First-principles data

When the V_Ni–N complex in Ni$_3$Al (space group Pm$\bar{3}$m, No. 221) (N in 5-fold Ni coordination) is calculated with r²SCAN (remark: run without spin, though r2SCAN would give the crystal moments), the energy quantum of the softest of the three localised nitrogen vibrations with the host held fixed is 57 meV, the N LVM energy (middle of 3 modes, fixed host) is 85 meV and the energy of the highest of the three local vibrational modes of N in a frozen host lattice is 85 meV.

When N$_\text{i}$ diffusion in TiB$_2$ (space group P6/mmm, No. 191) (at the top of the highest barrier on the 3D diffusion pathway, 2 B neighboring N) is calculated with r²SCAN, the lower vibrational energy ħω of N perpendicular to the migration path (host atoms fixed) is 81 meV and the ħω of N (stiffer of two modes perpendicular to the path, fixed host) is 119 meV.